PdScAs [#62] by r2SCAN meta-GGA → solar absorptance α_s (opaque) 51 %, luminous transmittance T_lum for a 10 nm thin film 20 %, width of the energy range where the principal components of Re ε differ in sign 0.00 eV, average interband ε₂ between 800 and 2500 nm 14
Sn2Sc2Eu2O [#139] by r2SCAN meta-GGA → solar absorptance α_s (opaque) 57 %, luminous transmittance T_lum for a 10 nm thin film 35 %, width of the energy range where the principal components of Re ε differ in sign 0.00 eV, average interband ε₂ between 800 and 2500 nm 18
SrCa2N [R-3m] by r2SCAN+rVV10 → solar absorptance α_s (opaque) 58 %, luminous transmittance T_lum for a 10 nm thin film 63 %, width of the energy range where the principal components of Re ε differ in sign 0.21 eV, average interband ε₂ between 800 and 2500 nm 11
Bi2Sc2K2S [#139] by r2SCAN+rVV10 → solar absorptance α_s (opaque) 65 %, luminous transmittance T_lum for a 10 nm thin film 38 %, width of the energy range where the principal components of Re ε differ in sign 0.00 eV, average interband ε₂ between 800 and 2500 nm 5.9
In2AuCuSe4 [#121] by r2SCAN+rVV10 → solar absorptance α_s (opaque) 71 %, luminous transmittance T_lum for a 10 nm thin film 60 %, width of the energy range where the principal components of Re ε differ in sign 0.00 eV, average interband ε₂ between 800 and 2500 nm 4.5
AlIr5Sc2B2 [#127] by r2SCAN meta-GGA → solar absorptance α_s (opaque) 51 %, luminous transmittance T_lum for a 10 nm thin film 21 %, width of the energy range where the principal components of Re ε differ in sign 0.00 eV, average interband ε₂ between 800 and 2500 nm 22
SnMnO4 [#119] by r2SCAN+U → solar absorptance α_s (opaque) 77 %, luminous transmittance T_lum for a 10 nm thin film 82 %, width of the energy range where the principal components of Re ε differ in sign 0.00 eV, average interband ε₂ between 800 and 2500 nm 4.3
Ba2GeSb2 [C2/m] by r2SCAN+rVV10 → solar absorptance α_s (opaque) 58 %, luminous transmittance T_lum for a 10 nm thin film 29 %, width of the energy range where the principal components of Re ε differ in sign 0.00 eV, average interband ε₂ between 800 and 2500 nm 8.8
shandite Sn2Co3S2 by r2SCAN meta-GGA → solar absorptance α_s (opaque) 54 %, luminous transmittance T_lum for a 10 nm thin film 30 %, width of the energy range where the principal components of Re ε differ in sign 0.00 eV, average interband ε₂ between 800 and 2500 nm 17
Au2CaSrAs2 [#164] by r2SCAN meta-GGA → solar absorptance α_s (opaque) 59 %, luminous transmittance T_lum for a 10 nm thin film 25 %, width of the energy range where the principal components of Re ε differ in sign 0.00 eV, average interband ε₂ between 800 and 2500 nm 8.9
graphite (carbon) [#194] by r2SCAN+rVV10 → solar absorptance α_s (opaque) 72 %, luminous transmittance T_lum for a 10 nm thin film 57 %, width of the energy range where the principal components of Re ε differ in sign 0.00 eV, average interband ε₂ between 800 and 2500 nm 11
ZnSr2As2 [#187] by r2SCAN+rVV10 → solar absorptance α_s (opaque) 67 %, luminous transmittance T_lum for a 10 nm thin film 48 %, width of the energy range where the principal components of Re ε differ in sign 0.00 eV, average interband ε₂ between 800 and 2500 nm 5.7
MoHfAs4 [#8] by r2SCAN meta-GGA → solar absorptance α_s (opaque) 50 %, luminous transmittance T_lum for a 10 nm thin film 19 %, width of the energy range where the principal components of Re ε differ in sign 0.00 eV, average interband ε₂ between 800 and 2500 nm 17
Al3MnSr [#221] by r2SCAN meta-GGA → solar absorptance α_s (opaque) 56 %, luminous transmittance T_lum for a 10 nm thin film 23 %, average interband ε₂ between 800 and 2500 nm 13
AuScGe [#62] by r2SCAN meta-GGA → solar absorptance α_s (opaque) 46 %, luminous transmittance T_lum for a 10 nm thin film 18 %, width of the energy range where the principal components of Re ε differ in sign 0.00 eV, average interband ε₂ between 800 and 2500 nm 23
Ba3SiBr2 [#71] by r2SCAN+rVV10 → solar absorptance α_s (opaque) 74 %, luminous transmittance T_lum for a 10 nm thin film 58 %, width of the energy range where the principal components of Re ε differ in sign 0.00 eV, average interband ε₂ between 800 and 2500 nm 6.2
half-Heusler AgMgAs by r2SCAN meta-GGA → solar absorptance α_s (opaque) 63 %, luminous transmittance T_lum for a 10 nm thin film 39 %, average interband ε₂ between 800 and 2500 nm 3.9
Sc4NBrCl4 [C2/m] by r2SCAN meta-GGA → solar absorptance α_s (opaque) 62 %, luminous transmittance T_lum for a 10 nm thin film 51 %, width of the energy range where the principal components of Re ε differ in sign 0.47 eV, average interband ε₂ between 800 and 2500 nm 7.0
BiSbTe2 [#156] by r2SCAN+rVV10 → solar absorptance α_s (opaque) 42 %, luminous transmittance T_lum for a 10 nm thin film 8 %, width of the energy range where the principal components of Re ε differ in sign 0.00 eV, average interband ε₂ between 800 and 2500 nm 11
Sn2Ba3Ge4 [#12] by r2SCAN meta-GGA → solar absorptance α_s (opaque) 54 %, luminous transmittance T_lum for a 10 nm thin film 23 %, width of the energy range where the principal components of Re ε differ in sign 0.00 eV, average interband ε₂ between 800 and 2500 nm 12
PdCo4S8 [#12] by r2SCAN meta-GGA → solar absorptance α_s (opaque) 52 %, luminous transmittance T_lum for a 10 nm thin film 28 %, width of the energy range where the principal components of Re ε differ in sign 0.00 eV, average interband ε₂ between 800 and 2500 nm 25
mercury(II) telluride [#216] by r2SCAN+rVV10 → solar absorptance α_s (opaque) 64 %, luminous transmittance T_lum for a 10 nm thin film 36 %, average interband ε₂ between 800 and 2500 nm 4.8
SnTl4Se3 [#140] by r2SCAN+rVV10 → solar absorptance α_s (opaque) 52 %, luminous transmittance T_lum for a 10 nm thin film 19 %, width of the energy range where the principal components of Re ε differ in sign 0.00 eV, average interband ε₂ between 800 and 2500 nm 7.1
AgSrBaGe3 [#69] by r2SCAN meta-GGA → solar absorptance α_s (opaque) 56 %, luminous transmittance T_lum for a 10 nm thin film 28 %, width of the energy range where the principal components of Re ε differ in sign 0.00 eV, average interband ε₂ between 800 and 2500 nm 16
Ca2AlGe2 [C2/m] by r2SCAN meta-GGA → solar absorptance α_s (opaque) 53 %, luminous transmittance T_lum for a 10 nm thin film 23 %, width of the energy range where the principal components of Re ε differ in sign 0.00 eV, average interband ε₂ between 800 and 2500 nm 20
InSr2LiGe2 [#62] by r2SCAN meta-GGA → solar absorptance α_s (opaque) 50 %, luminous transmittance T_lum for a 10 nm thin film 17 %, width of the energy range where the principal components of Re ε differ in sign 0.00 eV, average interband ε₂ between 800 and 2500 nm 7.2
Bi3Te2Se [#164] by r2SCAN+rVV10 → solar absorptance α_s (opaque) 40 %, luminous transmittance T_lum for a 10 nm thin film 8 %, width of the energy range where the principal components of Re ε differ in sign 0.00 eV, average interband ε₂ between 800 and 2500 nm 18
SrInAlGe2 [P3m1] by r2SCAN meta-GGA → solar absorptance α_s (opaque) 55 %, luminous transmittance T_lum for a 10 nm thin film 21 %, width of the energy range where the principal components of Re ε differ in sign 0.00 eV, average interband ε₂ between 800 and 2500 nm 2.8
alpha-PbO2 [Pbcn] by r2SCAN meta-GGA → solar absorptance α_s (opaque) 78 %, luminous transmittance T_lum for a 10 nm thin film 70 %, width of the energy range where the principal components of Re ε differ in sign 0.00 eV, average interband ε₂ between 800 and 2500 nm 2.4
PdMgTe [#216] by r2SCAN meta-GGA → solar absorptance α_s (opaque) 66 %, luminous transmittance T_lum for a 10 nm thin film 45 %, average interband ε₂ between 800 and 2500 nm 6.7
cubic perovskite EuLiH3 by r2SCAN meta-GGA → solar absorptance α_s (opaque) 82 %, luminous transmittance T_lum for a 10 nm thin film 74 %, average interband ε₂ between 800 and 2500 nm 4.4
La4GeAs2Te [P2/m] by r2SCAN+rVV10 → solar absorptance α_s (opaque) 64 %, luminous transmittance T_lum for a 10 nm thin film 47 %, width of the energy range where the principal components of Re ε differ in sign 0.00 eV, average interband ε₂ between 800 and 2500 nm 14